Mo2Nb (I4/mmm, #139), (110) surface plane, film 6.7 angstroms in thickness | HSE06 hybrid DFT | work function φ 4.7 eV
Ti4N2PSb (P-6m2), C substituting for P, 1 in 4 | DFT (PBEsol) | density of electronic states g(E) within roughly 0.4 eV on either side of the Fermi level 0.582 states/eV per atom
ordered Mg0.25Zn0.75Se (P-43m, #215) | DFT-LDA | calculated widest band gap in the vicinity of the Fermi level 1.331 eV | calculated highest occupied to lowest unoccupied eigenvalue gap 1.331 eV
Au4In3Sb (Cm) | TM (remark: doubtful: it includes the strain energy of another functional's geometry) | alloy formation enthalpy from the P21/m parent compounds AuSb and AuIn 23.92 meV atom⁻¹
InCu2Ni (P4/mmm, #123), neutral Cu antisite on the Ni site, 32 atoms per supercell | DFT (PBEsol) | density of electronic states g(E) within roughly 0.4 eV on either side of the Fermi level 0.440 states/eV per atom
CrB-type niobium monoboride (Cmcm, #63), substitutional Zn on the Nb site, 1/14 substitution | r2SCAN meta-GGA | density of electronic states g(E) within roughly 0.4 eV on either side of the Fermi level 0.258 states/eV per atom
GaAl3N2As2 (P3m1), Ge substituting for As (next to 4 Al), 1 in 8 | HSE06 hybrid DFT (remark: doubtful: it includes the strain energy of another functional's geometry) | energy of substitution 1.6 eV
V2FeS4 (Pm) | DFT (PBEsol) | average volume per atom 15 A^3/atom
Cu6Ag (R-3, #148), (11-20) surface plane, film 3.4 angstroms in thickness | HSE06 hybrid DFT | calculated bandgap energy 0.0 eV
HfVS2Se2 (Pm), sheet, 1 layer | DFT-LDA (remark: doubtful) | work function φ 5.8 eV
Mo3Nb5 (P4/mmm, #123) | r2SCAN meta-GGA | density of electronic states g(E) within roughly 0.4 eV on either side of the Fermi level 0.864 states/eV per atom
WNb2Hf2C5 (R3m, #160), substitutional Si on the C site (next to 6 Hf), 1/20 substitution | r2SCAN meta-GGA | density of electronic states g(E) within roughly 0.4 eV on either side of the Fermi level 0.275 states/eV per atom
TaWSe4 (P-6m2), neutral W-on-Se antisite (next to 3 W), 24-atom cell, from the pure elements | r2SCAN+rVV10 | defect formation energy 5.5 eV
BiBaLi4Sb (P2/m, #10) | PET-OMAD-S+D3(BJ) (machine-learned potential) | average volume per atom 23 A^3/atom
Ge5Si2C9 (Pm, #6), substitutional Li on the Si site (next to 1 C), 25% Li substitution | DFT (PBEsol) | cell parameter a 5.988 Å | lattice constant b 2.810 Å | unit-cell edge length c 11.07 Å | average distance from the dopant site to its nearest neighbor 1.945 Å | lattice volume change on a per-atom basis 0.040 %
CuAuBa2 (R3m, #160) | SevenNet-0 (machine-learned potential) | isotropic shear modulus μ (Hill approximation) 8.71 GPa | E_Hill 23.52 GPa | single-crystal elastic constant C11 38.99 GPa | single-crystal elastic constant C12 25.44 GPa | single-crystal elastic constant C13 16.53 GPa | single-crystal elastic constant C33 42.14 GPa
MoRuNi, (010) film, about 8 Å thick (on the ordered crystal's own axes), with Cu for the outermost Ni | DFT (PBEsol) | ⟨dNN⟩ 2.542 Å | out-of-plane distance between the outermost atoms 6.508 Å | distance from a substituted site to the nearest host atom in the film 2.609 Å
potassium nitrite (P2_1/c, #14), (010) surface plane, film 14.3 angstroms in thickness | HSEsol | VBM depth below vacuum 6.2 eV
MnRbO2 (P-1, #2), neutral vacant O site (site 4 of 6), 24 atoms per supercell | r2SCAN+rVV10 (remark: not the ground state; doubtful: a missing or small moment may come from starting with too little spin, or none) | net spin magnetisation per cell 24 μB | maximum local spin moment 3.506 μB
gadolinium pyrosilicate (P2_1/c, #14), neutral vacant O site (site 4 of 4), 44 atoms per supercell | SOGGA | net spin magnetisation per cell 56 μB | maximum local spin moment 6.786 μB
Pd2ZrMg (P4/mmm, #123), (110) surface plane, film 9.1 angstroms in thickness | DFT (PBEsol) | work function φ 4.0 eV
Al3RhNb2 (P6_3/mmc, #194) | PET-MAD-S 1.6 (machine-learned potential) | incompressibility 164 GPa
InAl5Sb6 (Pm), neutral Sb vacancy (site 6 of 6), 48-atom cell | DFT-LDA (remark: doubtful) | net spin magnetisation per cell 0.238 μB | maximum local spin moment 0.061 μB
Sn2IrLa6 (P-62m, #189) | r2SCAN meta-GGA | average volume per atom 32 A^3/atom
Pt2Mo (Cmmm, #65) | DFT (PBEsol) | density of electronic states g(E) within roughly 0.4 eV on either side of the Fermi level 0.816 states/eV per atom
Ni8N (Fm-3m, #225), substitutional Pd on the Ni site (13-fold site), 1/32 substitution | HISS (remark: doubtful: the cells may be in different spin or electronic states, so their differences needn't come from the stated change) | net spin magnetisation per cell 20.98 μB | maximum local spin moment 0.934 μB
PbPdTi (F-43m, #216), substitutional Ga on the Pb site, 1/8 substitution | HSE06 hybrid DFT (remark: doubtful) | calculated widest band gap in the vicinity of the Fermi level 0.494 eV | net spin magnetisation per cell 0.250 μB | maximum local spin moment 0.151 μB
Gd2OS2 (P2_1/c, #14), (010) surface plane, film 10.4 angstroms in thickness | DFT (PBEsol) | surface energy 1.1 J/m2
L12 Ni3Pt (Pm-3m, #221) | HSE06 hybrid DFT | net magnetization 0.7 μB/atom [observed: saturation moment per atom = 0.38 μB (Cu3Au type (L1_2), ordered, annealed, ordered; extrapolated to 0 K)]
HfNiSi3 (Cmmm), (100) surface, 3.9 Å film | vdW-DF2 | density of electronic states g(E) within roughly 0.2 eV on either side of the Fermi level 0.470 states/eV per atom
Sn4Ti5 (P6_3/mcm, #193), neutral vacant Ti site (7-fold site), 36 atoms per supercell | r2SCAN meta-GGA | mean outward relaxation of the nearest neighbours around the defect -0.103 Å | maximum atomic displacement in the host lattice 0.240 Å
orthorhombic tungsten ditelluride, two-dimensional crystal, 1-layer-thick film | r2SCAN+rVV10 | energy of cleavage 0.3 J/m2